DFT results

a-In–Ga–Zn–O with cation ratio In:Ga:Zn = 3:2:1, O atom (bonded to 2 In and 2 Ga; 3.71 Å from the defect) at an O vacancy (charge +2; the missing O was bonded to 2 In, 1 Ga and 1 Zn; nearest metals In at 2.4 Å, In at 2.5 Å, Ga at 2.6 Å, Zn at 2.9 Å and Zn at 3.0 Å) / HSE06 on r2SCAN geometries (remark: such values missed their lab check; a learned potential made the glass; the sign means little, as η is near 1) / C_Q(¹⁷O): 2.10 MHz
amorphous Ga-Zn oxide (Ga:Zn = 2:1), O atom (bonded to 2 Ga and 1 Zn at 1.81 to 2.00 Å), defect-free, quenched sample 6 / r²SCAN (remark: such values missed their lab check; a learned potential made the glass) / C_Q(¹⁷O): 4.74 MHz / quadrupolar asymmetry parameter ηQ: 0.89
a-In–Ga–Zn–O with cation ratio In:Ga:Zn = 1:4:1, O atom (bonded to 3 Ga at 1.85 to 1.98 Å), defect-free, quenched sample 3 / HSE06 on r2SCAN geometries (remark: such values missed their lab check; a learned potential made the glass) / C_Q(¹⁷O): 5.08 MHz
amorphous In-Ga oxide (In:Ga = 2:1), O atom (bonded to 3 In; 2.56 Å from the defect) at an O vacancy holding one H (charge +1; as H on metal; the missing O was bonded to 4 In; nearest metals In at 2.0 Å, In at 2.2 Å, In at 2.3 Å, In at 2.6 Å and In at 3.6 Å) / HSE06 on r2SCAN geometries (remark: such values missed their lab check; a learned potential made the glass) / C_Q(¹⁷O): 5.82 MHz
amorphous Ga-Zn oxide (Ga:Zn = 1:1), O atom (bonded to 2 Ga and 1 Zn at 1.83 to 1.90 Å), defect-free, quenched sample 4 / HSE06 on r2SCAN geometries (remark: such values missed their lab check; a learned potential made the glass) / C_Q(¹⁷O): 5.23 MHz
amorphous In-Zn mixed oxide with a molar In-to-Zn ratio of 2:1, O atom (bonded to 3 In; 2.41 Å from the defect) at interstitial H (charge +1; as a hydroxyl; nearest metals In at 2.6 Å, In at 2.6 Å, In at 2.9 Å, In at 3.4 Å and In at 3.5 Å) / HSE06 on r2SCAN geometries (remark: such values missed their lab check; a learned potential made the glass; the sign means little, as η is near 1) / C_Q(¹⁷O): 4.89 MHz
amorphous In-Ga mixed oxide with a molar In-to-Ga ratio of 3:1, O atom (bonded to 2 In and 2 Ga; 3.45 Å from the defect) at interstitial H (charge -1; as a hydroxyl; nearest metals In at 2.5 Å, Ga at 2.7 Å, In at 2.8 Å, In at 2.8 Å and In at 3.1 Å) / LAK on r2SCAN geometries (remark: such values missed their lab check; a learned potential made the glass; metals trap two of the electrons, and in HSE06 such forms are almost never as stable as charge +1) / C_Q(¹⁷O): 1.50 MHz
amorphous Ga-Zn oxide (Ga:Zn = 5:1), O atom (neighbours Ga at 1.80 Å (which has 4 O), Ga at 1.83 Å (4 O); 2.47 Å from the defect) at interstitial H (charge -1; as H on metal; nearest metals Ga at 1.6 Å, Ga at 1.6 Å, Ga at 2.9 Å, Ga at 3.0 Å and Ga at 3.3 Å) / LAK on r2SCAN geometries (remark: such values missed their lab check; a learned potential made the glass; usually not the lowest form at this charge; the sign means little, as η is near 1) / C_Q(¹⁷O): 4.69 MHz / quadrupolar asymmetry parameter ηQ: 0.99
amorphous In-Ga mixed oxide with a molar In-to-Ga ratio of 1:2, O atom (bonded to 3 In; 2.99 Å from the defect) at an O vacancy holding one H (charge -1; as H on metal; the missing O was bonded to 3 Ga; nearest metals Ga at 1.6 Å, Ga at 2.1 Å, Ga at 2.9 Å, In at 3.1 Å and In at 3.4 Å) / HSE06 on r2SCAN geometries (remark: such values missed their lab check; a learned potential made the glass; metals trap two of the electrons, and in HSE06 such forms are almost never as stable as charge +1; includes a lasting rearrangement of the glass) / C_Q(¹⁷O): 5.75 MHz
amorphous Ga2O3, O atom (bonded to 3 Ga; 1.62 Å from the defect) at interstitial H (charge +1; as a hydroxyl; nearest metals Ga at 2.4 Å, Ga at 2.4 Å, Ga at 2.6 Å, Ga at 2.7 Å and Ga at 3.4 Å) / LAK on r2SCAN geometries (remark: such values missed their lab check; a learned potential made the glass) / C_Q(¹⁷O): -3.88 MHz
a-In–Ga–Zn–O with cation ratio In:Ga:Zn = 4:1:1, O atom (bonded to 4 In; to 3 In without the defect; 3.08 Å from the defect) at an O vacancy holding one H (charge +1; as H on metal; the missing O was bonded to 3 In; nearest metals In at 2.1 Å, In at 2.2 Å, In at 2.9 Å, In at 3.7 Å and In at 3.7 Å) / r²SCAN (remark: such values missed their lab check; a learned potential made the glass) / C_Q(¹⁷O): -2.36 MHz / quadrupolar asymmetry parameter ηQ: 0.66
a-In–Ga–Zn–O with cation ratio In:Ga:Zn = 3:1:1, O atom (bonded to 3 In; 2.07 Å from the defect) at interstitial H (charge -1; as a hydroxyl; nearest metals In at 2.6 Å, Zn at 2.8 Å, In at 2.8 Å, In at 2.9 Å and In at 3.0 Å) / r²SCAN (remark: such values missed their lab check; a learned potential made the glass; it may ionize in a larger cell; metals trap two of the electrons, and in HSE06 such forms are almost never as stable as charge +1; includes a lasting rearrangement of the glass) / C_Q(¹⁷O): 3.43 MHz / quadrupolar asymmetry parameter ηQ: 0.31
amorphous In-Ga oxide (In:Ga = 1:5), O atom (bonded to 3 Ga; 3.18 Å from the defect) at interstitial H (charge -1; as H on metal; nearest metals Ga at 1.5 Å, Ga at 3.0 Å, Ga at 3.0 Å, Ga at 3.2 Å and Ga at 3.3 Å) / HSE06 on r2SCAN geometries (remark: such values missed their lab check; a learned potential made the glass; usually not the lowest form at this charge) / C_Q(¹⁷O): 4.97 MHz
a-In–Ga–Zn–O with cation ratio In:Ga:Zn = 5:1:6, O atom (bonded to 1 In and 3 Zn; 3.14 Å from the defect) (the higher in coupling of 2 such) at an O vacancy (charge 0; the missing O was bonded to 1 In, 1 Ga and 2 Zn; nearest metals Ga at 1.4 Å, Zn at 1.6 Å, Zn at 1.7 Å, In at 2.7 Å and Zn at 3.3 Å) / HSE06 on r2SCAN geometries (remark: such values missed their lab check; a learned potential made the glass; the sign means little, as η is near 1) / C_Q(¹⁷O): 1.34 MHz
amorphous Ga-Zn mixed oxide with a molar Ga-to-Zn ratio of 1:2, O atom (bonded to 1 Ga and 3 Zn; 3.54 Å from the defect) at an O vacancy holding one H (charge -1; as H on metal; the missing O was bonded to 1 Ga and 3 Zn; nearest metals Zn at 1.8 Å, Zn at 1.9 Å, Zn at 1.9 Å, Ga at 2.3 Å and Zn at 3.2 Å) / LAK on r2SCAN geometries (remark: such values missed their lab check; a learned potential made the glass; metals trap two of the electrons, and in HSE06 such forms are almost never as stable as charge +1) / C_Q(¹⁷O): -2.15 MHz
amorphous InGaZnO4, O atom (bonded to 3 In; 3.32 Å from the defect) at an O vacancy with one H 2.3 Å away (charge -1; as H on metal; the missing O was bonded to 3 In and 1 Ga; the metals nearest to the vacant site are In at 1.9 Å, In at 1.9 Å, Ga at 2.1 Å, In at 2.6 Å and Ga at 3.6 Å) / HSE06 on r2SCAN geometries (remark: such values missed their lab check; a learned potential made the glass; it may ionize in a larger cell; metals trap two of the electrons, and in HSE06 such forms are almost never as stable as charge +1) / C_Q(¹⁷O): 4.94 MHz
amorphous In-Zn mixed oxide with a molar In-to-Zn ratio of 1:5, O atom (neighbours Zn at 1.93 Å (which has 4 O), Zn at 1.95 Å (4 O), Zn at 1.99 Å (4 O), Zn at 2.04 Å (3 O); 2.34 Å from the defect) at an O vacancy holding one H (charge -1; as H on metal; the missing O was bonded to 1 In and 3 Zn; nearest metals Zn at 1.6 Å, Zn at 1.9 Å, In at 2.1 Å, Zn at 2.5 Å and Zn at 3.1 Å) / HSE06 on r2SCAN geometries (remark: such values missed their lab check; a learned potential made the glass; it may ionize in a larger cell; metals trap two of the electrons, and in HSE06 such forms are almost never as stable as charge +1) / C_Q(¹⁷O): -1.36 MHz / quadrupolar asymmetry parameter ηQ: 0.54
a-In–Ga–Zn–O with cation ratio In:Ga:Zn = 1:2:1, O atom (bonded to 1 In, 1 Ga and 1 Zn at 1.84 to 2.04 Å), defect-free, quenched sample 8 / r²SCAN (remark: such values missed their lab check; a learned potential made the glass) / C_Q(¹⁷O): 5.60 MHz / quadrupolar asymmetry parameter ηQ: 0.42
amorphous Ga-Zn mixed oxide with a molar Ga-to-Zn ratio of 1:5, O atom (bonded to 1 Ga and 3 Zn; 3.85 Å from the defect) at interstitial H (charge +1; as a hydroxyl; nearest metals Zn at 2.5 Å, Zn at 2.5 Å, Zn at 2.6 Å, Zn at 2.8 Å and Zn at 2.9 Å) / HSE06 on r2SCAN geometries (remark: such values missed their lab check; a learned potential made the glass; includes a lasting rearrangement of the glass; the sign means little, as η is near 1) / C_Q(¹⁷O): -3.17 MHz
a-In–Ga–Zn–O with cation ratio In:Ga:Zn = 1:1:2, O atom (bonded to 1 In and 3 Zn; 3.03 Å from the defect) at an O vacancy holding two H (charge 0; as two H on metals; the missing O was bonded to 1 In, 1 Ga and 2 Zn; nearest metals In at 2.1 Å, Zn at 2.1 Å, Zn at 2.1 Å, Ga at 2.5 Å and Zn at 3.4 Å) / LAK on r2SCAN geometries (remark: such values missed their lab check; a learned potential made the glass) / C_Q(¹⁷O): 3.92 MHz
amorphous In-Ga-Zn oxide (In:Ga:Zn = 2:3:1), O atom (bonded to 1 In and 2 Ga; 3.66 Å from the defect) at an O vacancy holding two H (charge 0; as two H on metals; the missing O was bonded to 1 In and 2 Ga; nearest metals In at 1.9 Å, Ga at 2.0 Å, Ga at 2.5 Å, Ga at 3.2 Å and Ga at 3.6 Å) / LAK on r2SCAN geometries (remark: such values missed their lab check; a learned potential made the glass; includes a lasting rearrangement of the glass) / C_Q(¹⁷O): 4.42 MHz
amorphous In-Zn mixed oxide with a molar In-to-Zn ratio of 5:1, O atom (bonded to 3 In and 1 Zn at 2.12 to 2.32 Å), defect-free, quenched sample 7 / r²SCAN (remark: such values missed their lab check; a learned potential made the glass) / C_Q(¹⁷O): 3.67 MHz / quadrupolar asymmetry parameter ηQ: 0.33
amorphous In-Ga-Zn oxide (In:Ga:Zn = 1:3:2), O atom (bonded to 1 In, 1 Ga and 1 Zn; 3.18 Å from the defect) at an O vacancy (charge 0; the missing O was bonded to 1 In, 2 Ga and 1 Zn; nearest metals In at 1.6 Å, Ga at 2.0 Å, Zn at 2.1 Å, Ga at 2.2 Å and Zn at 3.6 Å) / LAK on r2SCAN geometries (remark: such values missed their lab check; a learned potential made the glass) / C_Q(¹⁷O): 4.22 MHz
amorphous In-Zn mixed oxide with a molar In-to-Zn ratio of 1:3, O atom (bonded to 1 In and 3 Zn; 3.01 Å from the defect) at an O vacancy (charge +2; the missing O was bonded to 2 In and 1 Zn; nearest metals In at 2.4 Å, In at 2.4 Å, Zn at 2.7 Å, Zn at 3.0 Å and Zn at 3.4 Å) / HSE06 on r2SCAN geometries (remark: such values missed their lab check; a learned potential made the glass) / C_Q(¹⁷O): 2.47 MHz